DFT results

Calculations on ClSTi in Pmmn, #59 with vdW-DF3-opt2 yield a formation enthalpy of -1.68 eV per atom. Calculations on K2SrCl4 in I-42d with r2SCAN+rVV10 yield a formation enthalpy of -2.56 eV per atom. With vdW-DF3-opt2, we obtain for ordered Na₁.₂₅Li₀.₇₅O in P4̄2m, #111 a formation enthalpy of -1.52 eV per atom. With DFT (r2SCAN), we obtain for P₂Pt₂Sr in I4/mmm, #139 a formation enthalpy of -0.80 eV per atom.